Calculated properties

PBE predicts that ZnSnN2 in R3m (+2.25% biaxial strain in the (11-20) plane) has a V/N of 14.5 A^3/atom.